First-principles data

At the HSE06 hybrid DFT level, rhombohedral Sn₂InN (space group R3̄m) shows an energy of formation of 0.41 eV/atom.

According to PET-OMat-S (machine-learned potential), monoclinic Ta₂V₄N₃ (space group C2/m) has an energy of formation of -0.94 eV/atom.

At the DFT-LDA level, rhombohedral Ga₅PBi₂Sb₂ (space group R3m) shows an energy of formation of -0.08 eV/atom.

According to r²SCAN+D3(BJ)-ATM+SOC, La4BiAsSb2 (space group P2/m) has an energy of formation of -1.53 eV/atom.